First-principles data

HSE run on orthorhombic Al4SiC4 [Pnma] finished: HSE06 conduction-band complexity factor = 2.5, smallest principal electron effective mass (HSE06) = 0.26 m_e, me* (HSE06, heaviest direction) = 0.54 m_e, smallest HSE06 direct gap between the first and second conduction bands near the band edge = 0.00 eV, assured Fermi surface complexity factor for electrons from HSE06 = 1.3, assured m*_DOS,e (HSE06) = 0.42 m_e
HSE run on LaCO [C2/m] finished: HSE06 conduction-band complexity factor = 3.3, smallest principal electron effective mass (HSE06) = 0.59 m_e, me* (HSE06, heaviest direction) = 20.73 m_e, smallest HSE06 direct gap between the first and second conduction bands near the band edge = 0.81 eV, assured Fermi surface complexity factor for electrons from HSE06 = 2.9, assured m*_DOS,e (HSE06) = 2.84 m_e